compound  symmetry  system  method  remark  result  measured
Sn3Mg5Se8  R-3m  -  PET-OMat-S (machine-learned potential)  -  V/N 23.8 Å3/atom  -
Mg2Zn3Se4Te  Imm2  at 2 GPa  TPSSh  -  calculated direct gap E_g,dir 2.278 eV  -
ScHf3N4  Cmmm  on the lattice of ScTi3N4  GGA-PBEsol  -  bulk resistivity at room temperature 6.8 μΩ·cm  -
Ru2HfP2  I4/mmm  -  LAK  doubtful: it includes the strain energy of another functional's geometry  enthalpy of formation -0.80 eV per atom  -
WVZrSnS8  P-1  -  SevenNet-l3i5 (machine-learned potential)  -  enthalpy of formation -0.75 eV per atom  -
ordered In1.5Ga0.5STe2  P1  -  HSE06 hybrid DFT  -  calculated VBM–CBM gap 2.02 eV  -
HfZr2SiO8  P-42m  -  r2SCAN+D3(BJ)-ATM  doubtful: it includes the strain energy of another functional's geometry  enthalpy of formation -3.58 eV per atom  -
AuCsS  Cmcm  -  GGA-PBEsol  -  static k value 9.3  -
AlN  F-43m  -  PET-MAD-S 1.6 (machine-learned potential)  -  average lattice thermal conductivity at 300 K 293.8 W/m·K; lattice thermal conductivity (κ_xx + κ_yy + κ_zz)/3 at 300 K with one isotope per element 294.2 W/m·K  AlN (wurtzite, P63mc): thermal conductivity = 180 W/(m K) (ceramic)
HfLi2Sr2Se5  C2/m  -  MACE-MPA-0+D3(BJ) (machine-learned potential)  -  V/N 23.5 Å3/atom  -
ordered Mg0.5Cd0.25Hg0.25Se  Pm  +1.5% biaxial strain in the (100) plane, other dimensions held  r2SCAN meta-GGA  -  lowest optical phonon frequency at Γ (imaginary shown as negative) 22.49 1/cm  -
Ca3YLu2Rh6  Cmmm  -  r2SCAN meta-GGA  -  crystallographic density D_x 8.411 g/cm3; avg. NN distance r_NN 2.877 Å; a-axis lattice constant 4.769 Å; unit cell dimension b 14.32 Å; c-axis lattice parameter 6.803 Å; average distance from Y to its 8 nearest neighbors 2.868 Å  -
ordered PbS0.8Te0.2  I-4m2  -  HISS  -  V/N 37.6 Å3/atom  -
Zn2SnMgTe4  C2/m  -  GGA-PBEsol  without LO-TO splitting  highest phonon wavenumber at q = 0 (without LO–TO splitting) 208 1/cm  -
ZnCu6Mo  P4/mmm  -  GGA-PBEsol  -  lowest optical phonon frequency at Γ (imaginary shown as negative) 126.6 1/cm  -
ZrGeO4  Cmmm  -  WC  -  harmonic average of the effective mass of holes over crystal directions 1.686 m_e  -
CuAlSn2O6  R3  at 16 GPa  BLYP  -  calculated VBM–CBM gap 0.00 eV  -
TiSe2  P63mc  -  r2SCAN+D3(BJ)  -  a-axis lattice constant 3.532 Å; c-axis lattice parameter 12.33 Å; crystallographic density D_x 5.131 g/cm3; avg. NN distance r_NN 2.545 Å; minimum distance from Se to its nearest neighbors 2.543 Å; distance from selenium to the furthest atom in its first coordination sphere 2.548 Å  TiSe2 (hexagonal, P-3m1): density = 5.26 g/cm³
γ-GaSe  -  -0.8% uniaxial strain along [11-20]  BEEF-vdW  doubtful: the differences between the cells may be largely numerical noise or rounding; without LO-TO splitting  highest phonon wavenumber at q = 0 (without LO–TO splitting) 289 1/cm  unstrained GaSe (γ, R3m): highest zone-centre phonon = 307.4 cm⁻¹ (single crystal, 298 K, A1 mode, Raman scattering)
InGa5NPBi4  Pmm2  -  DFT-LDA  -  V/N 25.3 Å3/atom  -
NiCuGe3O8  Cm  -2.25% biaxial strain in the (100) plane  GGA-PBEsol  doubtful: two programs disagree under PBEsol  E_strain 13.61 meV/atom  -
ordered Sr0.5Ca0.5Te  R-3m  -  GGA-PBEsol  -  enthalpy of formation -1.69 eV per atom  -
Pd2PtMg  P4/mmm  +2% biaxial strain in the (001) plane, other dimensions held  GGA-PBEsol  -  calculated VBM–CBM gap 0.00 eV  -
PbSe2  Pnnm  -  WC  -  V/N 31.2 Å3/atom  -
AgCr4NiS8  F-43m  on the lattice of AgCr4NiSe8  r2SCAN meta-GGA  -  maximum site-projected spin moment 3.026 Bohr magnetons  -
SnGeTe4  P-42c  -  GGA-PBEsol  -  crystallographic density D_x 5.680 g/cm3; avg. NN distance r_NN 2.640 Å; a-axis lattice constant 6.021 Å; c-axis lattice parameter 11.32 Å; average distance from Te to its 2 nearest neighbors 2.697 Å  -
Ba3SSe2  Immm  -  r2SCAN meta-GGA  -  V/N 35.5 Å3/atom  -
NiCo3  Pm-3m  -  r2SCAN meta-GGA  -  V/N 10.7 Å3/atom  -
In4KI5  I4/m  -  HSE06 hybrid DFT  -  calculated VBM–CBM gap 2.24 eV  -
Pb4MgTeSe4  I4/m  -  DFT-LDA  -  harmonic average of the effective mass of holes over crystal directions 0.276 m_e  -
In2B3AsBi4  R3m  -  HSE12s  -  V/N 24.4 Å3/atom  -
Ga3CuSr2  Pmm2  -  mBEEF  -  density of states within about 0.2 eV of the Fermi energy 0.629 states/eV per atom  -